DFT results

r2SCAN+rVV10 predicts that NiV2Se6 in C2/m has a reflectivity for light of wavelength 450 nm of 42 %, a reflectivity for light of wavelength 550 nm of 40 %, a reflectivity for light of wavelength 633 nm of 43 % and a reflectivity for light of wavelength 650 nm of 44 %.
r²SCAN gives orthorhombic GaY2S in No. 63 a reflectivity for light of wavelength 450 nm of 38 %, a reflectivity for light of wavelength 550 nm of 40 %, a reflectivity for light of wavelength 633 nm of 43 % and a reflectivity for light of wavelength 650 nm of 44 %.
r²SCAN gives tetragonal ordered SnAs0.75P0.25 in No. 123 a reflectivity for light of wavelength 450 nm of 74 %, a reflectivity for light of wavelength 550 nm of 76 %, a reflectivity for light of wavelength 633 nm of 71 % and a reflectivity for light of wavelength 650 nm of 69 %.
r2SCAN+rVV10 predicts that Y4PtTe3 in Cmmm has a reflectivity for light of wavelength 450 nm of 30 %, a reflectivity for light of wavelength 550 nm of 28 %, a reflectivity for light of wavelength 633 nm of 26 % and a reflectivity for light of wavelength 650 nm of 25 %.
r²SCAN predicts that trigonal Cu2ThKP2 in No. 164 has a reflectivity for light of wavelength 450 nm of 34 %, a reflectivity for light of wavelength 550 nm of 33 %, a reflectivity for light of wavelength 633 nm of 34 % and a reflectivity for light of wavelength 650 nm of 38 %.
r²SCAN gives cubic NdP (neodymium monophosphide) in No. 225 a reflectivity for light of wavelength 450 nm of 33 %, a reflectivity for light of wavelength 550 nm of 32 %, a reflectivity for light of wavelength 633 nm of 34 % and a reflectivity for light of wavelength 650 nm of 35 %.
r²SCAN gives tetragonal Ga12TiSc3 in No. 123 a reflectivity for light of wavelength 450 nm of 64 %, a reflectivity for light of wavelength 550 nm of 66 %, a reflectivity for light of wavelength 633 nm of 64 % and a reflectivity for light of wavelength 650 nm of 64 %.
r²SCAN predicts that tetragonal Ni4Y2GeSi3 in No. 115 has a reflectivity for light of wavelength 450 nm of 41 %, a reflectivity for light of wavelength 550 nm of 42 %, a reflectivity for light of wavelength 633 nm of 53 % and a reflectivity for light of wavelength 650 nm of 54 %.
r²SCAN gives rhombohedral Zn8IrMg3 in No. 160 a reflectivity for light of wavelength 450 nm of 63 %, a reflectivity for light of wavelength 550 nm of 66 %, a reflectivity for light of wavelength 633 nm of 65 % and a reflectivity for light of wavelength 650 nm of 65 %.
r²SCAN gives monoclinic Al2Zn7Ag3 in No. 10 a reflectivity for light of wavelength 450 nm of 79 %, a reflectivity for light of wavelength 550 nm of 80 %, a reflectivity for light of wavelength 633 nm of 79 % and a reflectivity for light of wavelength 650 nm of 78 %.
r²SCAN gives Y2Al3Sn4 in Cmce a reflectivity for light of wavelength 450 nm of 66 %, a reflectivity for light of wavelength 550 nm of 65 %, a reflectivity for light of wavelength 633 nm of 65 % and a reflectivity for light of wavelength 650 nm of 66 %.
r²SCAN predicts that Pd8Bi4Se in Pmm2 has a reflectivity for light of wavelength 450 nm of 55 %, a reflectivity for light of wavelength 550 nm of 59 %, a reflectivity for light of wavelength 633 nm of 62 % and a reflectivity for light of wavelength 650 nm of 62 %.
r²SCAN gives TaWMoCr in F-43m a reflectivity for light of wavelength 450 nm of 59 %, a reflectivity for light of wavelength 550 nm of 54 %, a reflectivity for light of wavelength 633 nm of 55 % and a reflectivity for light of wavelength 650 nm of 56 %.
r²SCAN predicts that monoclinic AlZnAu2Cu in No. 11 has a reflectivity for light of wavelength 450 nm of 66 %, a reflectivity for light of wavelength 550 nm of 66 %, a reflectivity for light of wavelength 633 nm of 70 % and a reflectivity for light of wavelength 650 nm of 71 %.
r²SCAN gives SrRuSi2 in P21/m a reflectivity for light of wavelength 450 nm of 44 %, a reflectivity for light of wavelength 550 nm of 42 %, a reflectivity for light of wavelength 633 nm of 41 % and a reflectivity for light of wavelength 650 nm of 40 %.
r²SCAN predicts that tetragonal Pd6Sr2As5 in No. 139 has a reflectivity for light of wavelength 450 nm of 37 %, a reflectivity for light of wavelength 550 nm of 48 %, a reflectivity for light of wavelength 633 nm of 52 % and a reflectivity for light of wavelength 650 nm of 51 %.